First-principles data

compound	space group	case	method	result
intermetallic Ir$_8$Ni	I4/mmm	+1% (110) biaxial strain	LDA	calculated VBM–CBM gap 0.00 eV
intermetallic CrIr$_3$	P6$_3$/mmc	+1.5% axial strain in the [0001] direction	PBEsol+DMFT	maximum long-time d-shell magnetic moment in the paramagnetic phase 0.449 Bohr magnetons; maximum instantaneous local moment of a d shell 2.080 Bohr magnetons; effective mass enhancement 1.243